Compound & Space group & System & Method & Atomic p spin population ρ$_p$ (PAW sphere) [electrons] \\
\hline
cubic Y2O3 & Ia-3 & F on O's site next to Zr on Y's site, charge +1, spin 1/2, on the Y site with 6 O at a mean 2.28 Å, about C1 symmetry, nucleus: O with 1 Zr at 2.06 Å and 3 Y at 2.27 to 2.33 Å, 2.06 Å from the atom with the most spin & hybrid DFT (HSE06) & 0.020 \\
A-lanthanum sesquioxide & - & point defect $\mathrm{Mn_{La}}$, charge -1, spin 5/2, about C3v symmetry, nucleus: O with 1 Mn at 2.15 Å and 3 La at 2.33 Å, 2.15 Å from the atom with the most spin & hybrid DFT (HSE06) & 0.043 \\
hafnium zirconate & Pc, no. 7 & ($\mathrm{Al_{Hf}}$ + $\mathrm{C_{O}}$) complex, polar orthorhombic phase, Hf and Zr in alternate (001) planes, charge 0, spin 1/2, on the O site with 2 Hf and 1 Zr at a mean 2.11 Å, about C1 symmetry, nucleus: O with 2 Zr at 2.03 to 2.15 Å and 1 Hf at 2.07 Å, 2.74 Å from the atom with the most spin & hybrid DFT (HSE06) & 0.021 \\
h-boron nitride & P6$_3$/mmc, no. 194 & ($\mathrm{C_{B}}$ + $\mathrm{C_{B}}$) complex, at the measured lattice, charge +1, spin 1/2, about C2v symmetry, nucleus: N with 2 C at 1.39 Å and 1 B at 1.52 Å, 1.39 Å from the atom with the most spin & hybrid DFT (HSE06) & -0.060 \\